Computed values

compound, symmetry, case, theory, CBM effective mass [m_0]
Ca2 O9 Sr1 Ti3, Amm2, -4.5% uniaxial strain parallel to [100], DFT-PBE, 0.73